phi-AgIn2 (space group I4/mcm), uniaxial strain ε = +1.5% along [001] / r²SCAN (remark: doubtful: the k-mesh, or the interpolation on it, may be too coarse) / energy relative to the unstrained cell 1.023 meV/atom / uniaxial stress, positive in tension 0.996 GPa